First-principles data

Q: What does r2SCAN give for diffusion of the interstitial H along the Σ9 (221)[1-10] symmetric tilt grain boundary in fluorite CoSi2 (remark: not checked against measurements)?
A: The ΔE_seg (reference: same defect in bulk CoSi2, negative = segregation favored) is -0.70 eV.

Q: What does PBEsol give for diffusion of the Si vacancy along the coincidence interface of Si-terminated CoSi2(111) with Si-terminated 3C-SiC(111) (matched at 9:13 surface cells, rotated by 13.9°, SiC strained by 1.5% and 1.5%) (remark: the same calculation in r2SCAN missed its lab check; an idealized interface)?
A: The ΔE_seg (reference: same defect in bulk CoSi2, negative = segregation favored) is -0.72 eV.